First-principles data

compound	symmetry	system	method	result
Ca₄GeTe₃S₂	P1	-	HSE06	median of the energy distribution of optical transitions 5.422 eV; energy relative to the composition-weighted average of Ca₄GeS₅ and Ca₄GeTe₅ in their I4 forms 51.99 meV/atom
ScBiO₃	P1̄	neutral scandium-on-bismuth antisite defect, 30-atom supercell	PBEsol	median of the energy distribution of optical transitions 6.130 eV
NaSbS₂	C2/m	-	optB88-vdW	median of the energy distribution of optical transitions 3.531 eV
PbTa₂V₂O₁₁	R3̄m	-	OFR2	median of the energy distribution of optical transitions 5.904 eV